Simulation summary

With r2SCAN, we obtain for an O atom (bonded to 3 In at 2.00 to 2.15 Å) in amorphous In-Ga-Zn oxide (In:Ga:Zn = 10:1:1) (defect-free, quenched sample 1) (remark: such values missed their lab check; a learned potential made the glass) a ¹⁷O NMR quadrupolar coupling parameter C_Q of 4.96 MHz and a η_Q of 0.34. With LAK on r²SCAN geometries, we obtain for an O atom (bonded to 2 In and 1 Ga; to 2 In and 2 Ga without the defect; 2.69 Å from the defect) at interstitial H (charge +1; as a hydroxyl; nearest metals Ga at 2.3 Å, In at 2.5 Å, Ga at 2.7 Å, Ga at 2.8 Å and In at 3.1 Å) in amorphous In-Ga-O with In:Ga = 1:2 (remark: such values missed their lab check; a learned potential made the glass) a ¹⁷O NMR quadrupolar coupling parameter C_Q of 4.81 MHz. Calculations on an O atom (bonded to 1 In and 2 Ga; 2.72 Å from the defect) at an O vacancy (charge 0; the missing O was bonded to 3 In and 1 Ga; nearest metals In at 1.5 Å, In at 2.1 Å, In at 2.4 Å, Ga at 2.8 Å and In at 3.7 Å) in amorphous InGaZnO4 (cooled at 270 K/ps) with r2SCAN (remark: such values missed their lab check; a learned potential made the glass) yield a ¹⁷O NMR quadrupolar coupling parameter C_Q of 6.37 MHz and a η_Q of 0.47. Calculations on an O atom (bonded to 4 In; 3.10 Å from the defect) at an O vacancy holding two H (charge +2; as one H on metal and a hydroxyl; the missing O was bonded to 4 In and 1 Zn; nearest metals Zn at 2.0 Å, In at 2.3 Å, In at 2.6 Å, In at 2.7 Å and In at 2.8 Å) in amorphous In-Zn oxide (In:Zn = 5:1) with r2SCAN (remark: such values missed their lab check; a learned potential made the glass) yield a ¹⁷O NMR quadrupolar coupling parameter C_Q of -4.31 MHz and a η_Q of 0.82. Calculations on an O atom (bonded to 1 In, 1 Ga and 2 Zn; 3.03 Å from the defect) at an O vacancy holding one H (charge -1; as H on metal; the missing O was bonded to 3 In and 1 Zn; nearest metals Zn at 1.8 Å, In at 2.2 Å, In at 2.7 Å, In at 2.8 Å and In at 3.4 Å) in amorphous In-Ga-Zn-O (In:Ga:Zn = 2:1:1) with HSE06 on r²SCAN geometries (remark: such values missed their lab check; a learned potential made the glass; it may ionize in a larger cell; metals trap two of the electrons, and in HSE06 such forms are almost never as stable as charge +1) yield a ¹⁷O NMR quadrupolar coupling parameter C_Q of 2.62 MHz. Calculations on an O atom (bonded to 3 Ga; 3.90 Å from the defect) at an O vacancy (charge +2; the missing O was bonded to 3 Ga; nearest metals Ga at 1.7 Å, Ga at 2.1 Å, Ga at 2.2 Å, Ga at 2.4 Å and Ga at 3.2 Å) in amorphous In-Ga-O with In:Ga = 1:5 with r2SCAN (remark: such values missed their lab check; a learned potential made the glass) yield a ¹⁷O NMR quadrupolar coupling parameter C_Q of 5.03 MHz and a η_Q of 0.19. With HSE06 on r²SCAN geometries, we obtain for an O atom (bonded to 2 In, 1 Ga and 1 Zn; 3.63 Å from the defect) at interstitial H (charge -1; as H on metal; nearest metals Zn at 1.9 Å, In at 1.9 Å, In at 2.1 Å, In at 3.2 Å and In at 3.3 Å) in amorphous In-Ga-Zn-O (In:Ga:Zn = 2:2:1) (remark: such values missed their lab check; a learned potential made the glass; usually not the lowest form at this charge) a ¹⁷O NMR quadrupolar coupling parameter C_Q of -0.90 MHz. Calculations on an O atom (bonded to 2 Ga and 2 Zn at 1.90 to 2.16 Å) in amorphous Ga-Zn-O with Ga:Zn = 2:1 (quenched, defect-free, sample ID 1) with HSE06 on r²SCAN geometries (remark: such values missed their lab check; a learned potential made the glass) yield a ¹⁷O NMR quadrupolar coupling parameter C_Q of 4.26 MHz. Calculations on an O atom (bonded to 2 In, 1 Ga and 1 Zn at 1.93 to 2.18 Å) in amorphous In-Ga-Zn oxide (In:Ga:Zn = 4:2:3) (defect-free, quenched sample 1) with r²SCAN with semicore states (remark: such values missed their lab check; a learned potential made the glass) yield a ¹⁷O NMR quadrupolar coupling parameter C_Q of 2.67 MHz. Calculations on an O atom (bonded to 3 In and 1 Zn; 2.50 Å from the defect) at interstitial H (charge -1; as H on metal; nearest metals In at 1.8 Å, In at 1.9 Å, Zn at 2.9 Å, In at 3.0 Å and Zn at 3.4 Å) in amorphous In-Zn-O with In:Zn = 2:1 with r2SCAN (remark: such values missed their lab check; a learned potential made the glass; usually not the lowest form at this charge; the sign means little, as η is near 1) yield a ¹⁷O NMR quadrupolar coupling parameter C_Q of -2.96 MHz and a η_Q of 0.92. With HSE06 on r²SCAN geometries, we obtain for an O atom (bonded to 4 In; to 3 In without the defect; 2.58 Å from the defect) at an O vacancy holding one H (charge -1; as H on metal; the missing O was bonded to 2 In and 2 Zn; nearest metals Zn at 1.9 Å, In at 2.1 Å, In at 2.1 Å, Zn at 2.5 Å and In at 3.2 Å) in amorphous In-Ga-Zn-O (In:Ga:Zn = 5:1:6) (remark: such values missed their lab check; a learned potential made the glass; it may ionize in a larger cell; metals trap two of the electrons, and in HSE06 such forms are almost never as stable as charge +1) a ¹⁷O NMR quadrupolar coupling parameter C_Q of 3.19 MHz. With HSE06 on r²SCAN geometries, we obtain for an O atom (bonded to 1 In and 3 Zn; 3.62 Å from the defect) at an O vacancy (charge 0; the missing O was bonded to 1 Ga and 3 Zn; nearest metals Zn at 1.5 Å, Ga at 1.6 Å, Zn at 2.2 Å, Zn at 2.6 Å and Zn at 2.8 Å) in amorphous In-Ga-Zn-O (In:Ga:Zn = 1:1:4) (remark: such values missed their lab check; a learned potential made the glass; includes a lasting rearrangement of the glass) a ¹⁷O NMR quadrupolar coupling parameter C_Q of -1.99 MHz. With LAK on r²SCAN geometries, we obtain for an O atom (bonded to 1 Ga and 3 Zn; 3.26 Å from the defect) at interstitial H (charge +1; as a hydroxyl; nearest metals Zn at 2.5 Å, Zn at 2.7 Å, Zn at 2.8 Å, Ga at 2.8 Å and Ga at 3.1 Å) in amorphous Ga-Zn-O with Ga:Zn = 1:2 (remark: such values missed their lab check; a learned potential made the glass; includes a lasting rearrangement of the glass) a ¹⁷O NMR quadrupolar coupling parameter C_Q of -2.11 MHz. Calculations on an O atom (bonded to 1 In and 3 Zn; 3.82 Å from the defect) at interstitial H (charge +1; as a hydroxyl; nearest metals Zn at 2.2 Å, Ga at 2.5 Å, In at 2.6 Å, In at 2.9 Å and In at 2.9 Å) in amorphous In-Ga-Zn oxide (In:Ga:Zn = 3:1:2) with r2SCAN (remark: such values missed their lab check; a learned potential made the glass) yield a ¹⁷O NMR quadrupolar coupling parameter C_Q of 2.54 MHz and a η_Q of 0.77. With r²SCAN with semicore states, we obtain for an O atom (bonded to 3 In and 1 Ga at 1.95 to 2.39 Å) in amorphous In-Ga-O with In:Ga = 2:1 (quenched, defect-free, sample ID 2) (remark: such values missed their lab check; a learned potential made the glass) a ¹⁷O NMR quadrupolar coupling parameter C_Q of 2.62 MHz. Calculations on an O atom (bonded to 2 Ga and 1 Zn; 3.58 Å from the defect) at interstitial H (charge -1; as H on metal; nearest metals Ga at 1.6 Å, Ga at 2.5 Å, Ga at 2.8 Å, Ga at 3.0 Å and Ga at 3.3 Å) in amorphous Ga-Zn-O with Ga:Zn = 5:1 with HSE06 on r²SCAN geometries (remark: such values missed their lab check; a learned potential made the glass; usually not the lowest form at this charge) yield a ¹⁷O NMR quadrupolar coupling parameter C_Q of 6.22 MHz.